With r2SCAN meta-GGA, we obtain for a (100)-oriented surface of tetragonal PdCaBN in P4/nmm (top layer PdCaBN, then PdCaBN) an E_vac − EF of 3.23 eV.

With r2SCAN meta-GGA, we obtain for a (111)-oriented surface of cubic MgSr in Pm-3m (top layer Mg, then Sr) an E_vac − EF of 2.96 eV.

With r²SCAN+rVV10, we obtain for the (101) surface of Sr2As in I4/mmm (ending in Sr over Sr and As) an E_vac − EF of 2.74 eV.

Calculations on a (001)-oriented surface of tetragonal InCa in I4/mmm (top layer half a layer of Ca, then Ca) with r2SCAN meta-GGA yield an E_vac − EF of 2.66 eV.

Calculations on the (010) surface of CoAsS in Pmn21 (ending in S over Co) with r2SCAN meta-GGA yield an E_vac − EF of 5.17 eV.

With r2SCAN meta-GGA, we obtain for a (110)-oriented surface of monoclinic AlNd2Ge6 in C2/m (top layer Ge, then Nd) an E_vac − EF of 3.74 eV.

With r2SCAN meta-GGA, we obtain for the (001) surface of Cr3C2 in Cmcm (ending in Cr over C) an E_vac − EF of 4.33 eV.

With r2SCAN meta-GGA, we obtain for a (10-10)-oriented surface of trigonal Hf3Sc2N4 in P-3m1 (top layer ScHfN, then HfN2) an E_vac − EF of 3.76 eV.

With r2SCAN meta-GGA, we obtain for a (010)-oriented surface of orthorhombic Au3Sr2Si in Pmm2 (top layer SrAuSi, then SrAu2) an E_vac − EF of 3.40 eV.

Calculations on the (0001) surface of hexagonal MnPtGa in P63/mmc (ending in PtGa over Mn) with r2SCAN meta-GGA yield an E_vac − EF of 4.82 eV.

Calculations on a (101)-oriented surface of tetragonal Co2ErSi2 in I4/mmm (top layer Er, then Co) with r2SCAN meta-GGA yield an E_vac − EF of 2.73 eV.

With r2SCAN meta-GGA, we obtain for a (101)-oriented surface of tetragonal SnZr8 in I4/mmm (top layer Zr2Sn, then 3 Zr) an E_vac − EF of 3.84 eV.

Calculations on the (001) surface of SrRh2B2N in I4/mmm (ending in SrN over B) with r2SCAN meta-GGA yield an E_vac − EF of 2.05 eV.

With r2SCAN meta-GGA, we obtain for a (11-2)-oriented surface of monoclinic Al3Y2Si2 in C2/m (top layer Si, then Y2Al3) an E_vac − EF of 3.81 eV.

Calculations on the (111) surface of Pd2ZrSn in Fm-3m (ending in Sn over Pd) with r2SCAN meta-GGA yield an E_vac − EF of 4.52 eV.

Calculations on the (001) surface of La2ZnAl in P4/mmm (ending in Zn over La) with r2SCAN meta-GGA yield an E_vac − EF of 4.06 eV.

With r2SCAN meta-GGA, we obtain for the (110) surface of Th2Pd2In in P4/mbm (ending in half a plane of In over Th) an E_vac − EF of 3.77 eV.

With r2SCAN meta-GGA, we obtain for a (111)-oriented surface of cubic RhScTe in F-43m (top layer Te, then Rh) an E_vac − EF of 5.04 eV.

With r2SCAN meta-GGA, we obtain for a (10-1)-oriented surface of monoclinic Sc6Sb5Se in C2/m (top layer Sc6Sb5Se, then Sc6Sb5Se) an E_vac − EF of 3.96 eV.

With r2SCAN meta-GGA, we obtain for the (111) surface of ZrCo4Zn in F-43m (ending in half a plane of Zn over 3 Co) an E_vac − EF of 4.46 eV.

With r2SCAN meta-GGA, we obtain for the (110) surface of Sc6Al2N in Fm-3m (ending in half a plane of Sc over Sc2Al2N) an E_vac − EF of 3.38 eV.

With r2SCAN meta-GGA, we obtain for a (111)-oriented surface of cubic Ag2Na in Fd-3m (top layer Ag, then Na) an E_vac − EF of 3.45 eV.

With r2SCAN meta-GGA, we obtain for a (210)-oriented surface of tetragonal Ru5Nb3B2 in P4/mbm (top layer 2 Ru (out of Ru2B2), then Nb) an E_vac − EF of 4.39 eV.

With r2SCAN meta-GGA, we obtain for a (10-10)-oriented surface of hexagonal CuDyGe in P63mc (top layer half a layer of Dy, then CuGe) an E_vac − EF of 2.30 eV.